4H-SiC, v(Si)–As(Si) center, Si h site and Si k site, spin polarization 3 μB at q=0, 2 μB at q=-1, metastable atomic arrangement at q=-1 | DD-r2SCAN (remark: the same atoms are lower as another defect; the spin is unsure) | (0/-) acceptor level above the valence band 2.08 eV | (0/-) acceptor level below the conduction band 1.42 eV
HfZrO₄ (space group No. 65), Ba(Hf) center | HSE06 (remark: the carriers may be the host's own; a charge may not be stable; the host's gap may be too narrow) | (2+/+) double donor level above the valence band 0.62 eV | (2+/+) double donor level below the conduction band 4.74 eV
Ir_i in amorphous La₂O₃, cell average, taking the minimum-energy configuration from each cell | PBEsol on r2SCAN geometries (remark: not checked against measurements; a learned potential made the glass) | (3+/2+) triple donor level above the valence band 1.03 eV | (2+/+) double donor level above the valence band 1.63 eV
interstitial Rh in a-SiOₓ with stoichiometry parameter x = 1.75, cell average, taking the minimum-energy configuration from each cell | DD-PBE0 on r2SCAN geometries (remark: not checked against measurements; the glass is a bond-switching model) | (2+/+) double donor level above the valence band 1.39 eV | (+/0) donor level above the valence band 3.98 eV | (0/-) acceptor level above the valence band 4.62 eV
wurtzite AlN, Al(N) center, total magnetic moment 0 μB for q = +4 and 1 μB for q = +3 | DD-r2SCAN (remark: the same atoms are lower as another defect; one charge is never the lowest (negative U); an unsure charge correction) | (4+/3+) transition level above the valence band 3.01 eV | (4+/3+) transition level below the conduction band 3.64 eV
substitutional F at the S site in a freestanding 2H-WS₂ monolayer under a compressive biaxial strain of 2% | r2SCAN+rVV10 + SOC (remark: such values missed their lab check) | (+/0) donor level above the valence band 0.84 eV | (+/0) donor level below the conduction band 0.92 eV | (+1/0) transition level referenced to vacuum -4.81 eV | (0/-) acceptor level above the valence band 1.70 eV | (0/-) acceptor level below the conduction band 0.06 eV | (0/-1) transition level referenced to vacuum -3.95 eV
an extra Sn atom in organosilicate glass (SiCOH) with one methyl group to each Si, mean over cells' lowest sites | DD-PBE0 on r2SCAN geometries (remark: not checked against measurements; the glass is a bond-switching model) | (2+/+) double donor level above the valence band 3.77 eV | (+/0) donor level above the valence band 4.67 eV
corundum-type Ga₂O₃, Se(O) center | r2SCAN with HSE06 band edges (remark: an unsure finite-size correction; the host's gap may be too narrow) | (6+/5+) transition level above the valence band 0.74 eV | (6+/5+) transition level below the conduction band 3.90 eV | (5+/4+) transition level above the valence band 1.39 eV | (5+/4+) transition level below the conduction band 3.25 eV | (4+/0) transition level above the valence band 2.08 eV | (4+/0) transition level below the conduction band 2.56 eV